* AgC5N6H3 [P21/c]: r2SCAN+D4 mass density 2.72 g/cc, ΔE vs. competing phases 316 meV per atom
* Os2Be7Si2B [R3m]: DFT-r2SCAN mass density 7.85 g/cc, ΔE vs. competing phases 88 meV per atom, cohesive energy 5.12 eV atom⁻¹, density of states at the Fermi energy 0.17 per eV per atom
* rhombohedral Li$_{5}$Ti$_{2}$N$_{7}$ [R$\bar{3}$m]: r2SCAN+D4 mass density 2.88 g/cc, ΔE vs. competing phases 174 meV per atom, density of states at the Fermi energy 0.19 per eV per atom
* BeHfF6 [Cmcm]: DFT-r2SCAN mass density 4.53 g/cc, ΔE vs. competing phases 17 meV per atom, cohesive energy 5.77 eV atom⁻¹
* hexagonal Pb$_{3}$Zr$_{5}$Se [P6$_{3}$/mcm]: DFT-r2SCAN mass density 9.55 g/cc, ΔE vs. competing phases -37 meV per atom, cohesive energy 5.06 eV atom⁻¹, density of states at the Fermi energy 0.35 per eV per atom
* orthorhombic Ir$_{5}$Sr$_{2}$B$_{4}$ [Fmmm]: DFT-r2SCAN mass density 12.34 g/cc, ΔE vs. competing phases 13 meV per atom, cohesive energy 6.46 eV atom⁻¹, density of states at the Fermi energy 0.37 per eV per atom
* Hg3Zn2(CN)4Cl2 [Cm]: DFT-r2SCAN mass density 3.78 g/cc, ΔE vs. competing phases 307 meV per atom, cohesive energy 3.78 eV atom⁻¹
* trigonal AuLi$_{3}$N$_{6}$ [P3m1]: DFT-r2SCAN mass density 4.13 g/cc, cohesive energy 3.85 eV atom⁻¹, density of states at the Fermi energy 0.365 per eV per atom
* post-perovskite PtCaO$_{3}$: DFT-r2SCAN mass density 8.23 g/cc, ΔE vs. competing phases -16 meV per atom, cohesive energy 5.05 eV atom⁻¹
* orthorhombic HTeO$_{2}$F [P2$_{1}$2$_{1}$2$_{1}$]: r2SCAN+D4 mass density 4.61 g/cc
* cubic Co$_{3}$Pa$_{3}$Sb$_{4}$ [I$\bar{4}$3d]: DFT-r2SCAN mass density 11.14 g/cc, ΔE vs. competing phases -181 meV per atom, cohesive energy 5.02 eV atom⁻¹
* Bi2Ti2SnAs2O12 [R3]: DFT-r2SCAN mass density 6.42 g/cc, cohesive energy 4.96 eV atom⁻¹
* tetragonal Nb$_{3}$Pb$_{2}$CsO$_{10}$ [P4/mmm]: DFT-r2SCAN mass density 6.77 g/cc, ΔE vs. competing phases 8 meV per atom, cohesive energy 5.87 eV atom⁻¹
* Cs2CdTe2 [Pbam]: r2SCAN+rVV10 mass density 4.41 g/cc, cohesive energy 2.52 eV atom⁻¹
* monoclinic ZrCuTlTe$_{3}$ [P2$_{1}$/m]: DFT-r2SCAN mass density 6.87 g/cc, ΔE vs. competing phases -8 meV per atom, cohesive energy 3.77 eV atom⁻¹
* monoclinic Be$_{2}$YbSi$_{2}$ [C2/m]: DFT-r2SCAN mass density 5.73 g/cc, cohesive energy 4.15 eV atom⁻¹, density of states at the Fermi energy 0.134 per eV per atom
* monoclinic Sn$_{2}$Hg$_{3}$K$_{2}$F$_{12}$ [C2/m]: r2SCAN+rVV10 mass density 6.16 g/cc, cohesive energy 3.60 eV atom⁻¹
* tetragonal Co$_{2}$HfSi$_{2}$ [I4/mmm]: DFT-r2SCAN mass density 8.96 g/cc, ΔE vs. competing phases -11 meV per atom, cohesive energy 5.72 eV atom⁻¹, density of states at the Fermi energy 0.40 per eV per atom
* cubic ReTa$_{2}$Ti [Fm$\bar{3}$m]: DFT-r2SCAN mass density 14.87 g/cc, cohesive energy 7.29 eV atom⁻¹, density of states at the Fermi energy 0.66 per eV per atom
* orthorhombic ScOCl [Pmmn]: r2SCAN+D4 mass density 2.87 g/cc, ΔE vs. competing phases 13 meV per atom
* hexagonal Zn$_{5}$Li$_{4}$Si$_{3}$ [P$\bar{6}$m2]: r2SCAN+rVV10 mass density 4.26 g/cc, cohesive energy 2.58 eV atom⁻¹, density of states at the Fermi energy 0.209 per eV per atom
* tetragonal In$_{3}$K$_{2}$ [I4/mmm]: r2SCAN+rVV10 mass density 4.01 g/cc, ΔE vs. competing phases -1 meV per atom, cohesive energy 2.20 eV atom⁻¹
* trigonal Al$_{2}$YSi$_{2}$ [P$\bar{3}$m1]: DFT-r2SCAN mass density 3.31 g/cc, ΔE vs. competing phases -15 meV per atom, density of states at the Fermi energy 0.31 per eV per atom
* hexagonal LuH$_{3}$ [P6$_{3}$/mmc]: r2SCAN+rVV10 mass density 8.70 g/cc, ΔE vs. competing phases 10 meV per atom, cohesive energy 3.60 eV atom⁻¹, density of states at the Fermi energy 0.04 per eV per atom [lab value: LuH3 (hexagonal, P-3c1): density = 8.36 g/cm³]